First-principles data

Mg5TeSe4 [P3m1]
functional: r2SCAN+rVV10
electrons per atom (filled shells, Te 5s): 1.8
band centre from the valence band top (filled shells, Te 5s): -10.29 eV
electrons per atom (filled shells, Te 5p): 5.4
band centre from the valence band top (filled shells, Te 5p): -1.77 eV
electrons per atom (filled shells, Se 4p): 5.4
band centre from the valence band top (filled shells, Se 4p): -2.53 eV